DFT results

r2SCAN+rVV10 gives the reaction Ge-Se + CH3OH → Ge-OCH3 + H-Se of one molecule with one Ge-Se bond in amorphous GeSe (at one 2.36 Å bond picked for a low transition state, with the attacked Ge bonded to 4 Se, and the leaving Se to 2 Ge at an angle of 97° to the bond) (remark: a learned potential made the glass; a higher saddle may lie on the way) a ZPE correction to the barrier measured from the separated reactants (free gas and empty glass) of -0.11 eV.

r2SCAN+rVV10 gives the reaction P=O + H2 → P(H)-OH of one molecule with one P=O bond in B- and P-doped silica glass with B:P:Si = 3:2:14 (simulated as Si₂₈B₆P₄O₇₅) (at one 1.46 Å bond picked for a low transition state, with the attacked P bonded to O at 1.46, O at 1.55, O at 1.57 and O at 1.57 Å, and the double bond's O to 1 P) (remark: the glass is a bond-switching model; the highest of 2 saddles; rough, as the saddle's unstable mode wasn't resolved; a higher saddle may lie on the way) a ZPE correction to the barrier measured from the separated reactants (free gas and empty glass) of 0.28 eV.